Calculated properties

| compound | theory | remark | result |
|---|---|---|---|
| Immm Rb2PtS2(001) on Fm-3m KF(100) | r2SCAN+rVV10 | - | work of separation 0.421 J/m²; shortest distance across 2.85 Å; interface dipole -1.16 eV |
| P4/mmm CoPt(001) on Pm-3m ScPd3(100) | r2SCAN+rVV10 | - | work of separation 4.59 J/m²; shortest distance across 2.81 Å; contact potential 1.11 eV |
| P4mm BaTiO3(110) on Pnma YScO3(001) | r2SCAN+rVV10 | - | work of separation 2.72 J/m²; shortest distance across 2.05 Å; interface dipole -0.246 eV |
| I-42d ZnGeP2(110) with an I41/amd YSi2(001) overlayer, coincidence cell 2 | r2SCAN+rVV10 | this method failed a lab check: work of separation | work of separation 1.29 J/m² |
| F-43m GaSb(110) with a Pm-3m TiIr3(110) overlayer, coincidence cell 2 | r2SCAN+rVV10 | this method failed a lab check: work of separation | work of separation 2.92 J/m² |
| P4/nmm BiOF(001) with a P-4m2 AlInP2(001) [zincblende (100)] overlayer | r2SCAN+rVV10 | - | work of separation 0.475 J/m²; shortest distance across 2.33 Å; interface dipole 0.837 eV |
| Fm-3m CaF2(111) with a P63/mmc BaAgP(0001) overlayer | r2SCAN+rVV10 | - | work of separation 0.239 J/m²; shortest distance across 2.82 Å; interface dipole 0.702 eV |
| Fm-3m HfN(100) with an I4/m Nb5Se4(110) overlayer | r2SCAN+rVV10 | - | work of separation 1.70 J/m²; shortest distance across 2.38 Å; contact potential 1.69 eV |
| Fm-3m HfO2(110) with a Fd-3m Ca2Ta2O7(110) overlayer | r2SCAN+rVV10 | - | work of separation 1.70 J/m²; shortest distance across 1.97 Å; interface dipole 0.117 eV |
| P-4m2 AlInAs2(100) [zincblende (110)] with an I4/mmm Bi2O2Te(103) overlayer | r2SCAN+rVV10 | - | work of separation 0.918 J/m²; shortest distance across 1.77 Å; interface dipole -0.447 eV |
| P6222 NbSi2(0001) with a Pm-3m ScPd3(100) overlayer, coincidence cell 4 | r2SCAN+rVV10 | - | work of separation 4.01 J/m²; shortest distance across 2.32 Å; contact potential 0.626 eV |
| P-6m2 NbN(10-12) on Fm-3m CsF(100) | r2SCAN+rVV10 | this method failed a lab check: work of separation | work of separation 1.04 J/m² |
| P-6m2 NbN(10-10) with a P63/mmc Ru(10-10) overlayer | r2SCAN+rVV10 | - | work of separation 3.29 J/m²; shortest distance across 2.07 Å; contact potential -0.725 eV |
| Fm-3m BaO(100) with a P42/mnm IrO2(110) overlayer | r2SCAN+rVV10 | this method failed a lab check: work of separation | work of separation 1.50 J/m² |
| Fm-3m MgO(100) with a P63/mmc Ti2AlN(0001) overlayer | r2SCAN+rVV10 | this method failed a lab check: work of separation | work of separation 0.829 J/m² |
| Fdd2 Sr3P4(110) with a P6322 CaTa4O11(11-20) overlayer | r2SCAN+rVV10 | - | work of separation 0.956 J/m²; shortest distance across 2.44 Å; interface dipole 0.525 eV |
| Pnma LaYO3(110) with a R-3m Ti5Al2C3(0001) overlayer | r2SCAN+rVV10 | this method failed a lab check: work of separation | work of separation 2.26 J/m² |
| I4mm Pb2ZrTiO6(110) [perovskite (100)] with an I4/mmm Ca2ZnN2(001) overlayer | r2SCAN+rVV10 | - | work of separation 1.51 J/m²; shortest distance across 1.96 Å; interface dipole -2.51 eV |
| C2/m AlNbO4(001) with an Im-3m Nb(110) overlayer | r2SCAN+rVV10 | this method failed a lab check: work of separation | work of separation 1.77 J/m² |
| P63/mmc Be(0001) on P42/mnm MgF2(100) | r2SCAN+rVV10 | this method failed a lab check: work of separation | work of separation 0.193 J/m² |
| P4/mbm RbAlF4(001) with a Pm-3m FeNi3(100) overlayer | r2SCAN+rVV10 | this method failed a lab check: work of separation | work of separation 0.184 J/m² |
| Fm-3m Ag(110) on Fd-3m ZnAl2S4(110) | r2SCAN+rVV10 | this method failed a lab check: work of separation | work of separation 0.756 J/m² |
| Fddd Sc2S3(001) with an I-42m Cu2CdGeTe4(001) overlayer | r2SCAN+rVV10 | - | work of separation 0.470 J/m²; shortest distance across 2.23 Å; interface dipole -0.0687 eV |
| Pnma GdScO3(100) with a Fm-3m Cu(110) overlayer | r2SCAN+rVV10 | this method failed a lab check: work of separation | work of separation 1.41 J/m² |